Compound, Symmetry, Functional, Result
cubic Mg6ZrO8, No. 225, r2SCAN, electron occupation of the 4d subshell per zirconium atom 1.9; occupied Zr 4d band centre relative to the VBM -3.20 eV; electron occupation of the 2p subshell per oxygen atom 5.3; occupied O 2p band centre relative to the VBM -1.88 eV
CaIn2Ga, I4/mmm, r2SCAN, ΔEf -0.35 eV/atom
MnPd8Al2, Immm, r2SCAN, net magnetic moment μ 0.42 μB per atom
cubic perovskite PbVO3, -, r2SCAN+U, net magnetic moment μ 0.20 μB per atom
orthorhombic V2Fe3Rh3, No. 47, r2SCAN, zz component of the V electric-field-gradient tensor in its principal axis system -0.44 ×10²¹ V/m²; quadrupole asymmetry parameter for vanadium 0.89; abs(CQ) for V 0.548 MHz; highest ν_NQR(V) 0.108 MHz
BaYAuTe2S, Cmcm, r2SCAN+rVV10, "a-axis hole effective mass 0.20 mₑ; b-axis hole mass mh,b 0.54 mₑ; hole effective mass along the c axis 1.4 mₑ"
monoclinic RbKSiTe2S, No. 12, HSE06, calculated energy gap 2.54 eV
tetragonal Y4Al, No. 87, r2SCAN, ρλ along the worst axis 45.9 ×10⁻¹⁶ Ω m²
tetragonal Gd4Si2O7S3, No. 141, r2SCAN, m* of holes parallel to the (001) plane 11 mₑ; hole effective mass along the c axis 4.7 mₑ
Y5Ag2Sb, I4/mcm, r2SCAN, avg. Bader vol. (Y) 19.8 Å3; avg. Bader vol. (Ag) 34.4 Å3; avg. Bader vol. (Sb) 44.1 Å3
orthorhombic Fe3Pd2Pt, No. 65, r2SCAN, single-crystal elastic constant C11 250 GPa; single-crystal elastic constant C12 173 GPa; single-crystal elastic constant C13 147 GPa; single-crystal elastic constant C22 250 GPa; single-crystal elastic constant C23 149 GPa; single-crystal elastic constant C33 287 GPa
tetragonal La2RuAu, No. 123, r2SCAN, average Bader charge of La 1.32 e; average Bader charge of Ru -1.45 e; average Bader charge of Au -1.18 e